{"compound": "CdY4As4S", "space_group": "R3m, rhombohedral", "system": "-1% uniaxial deformation along [0001]", "method": "DFT (PBE)", "mean atomic volume [Å^3/atom]": 32.5}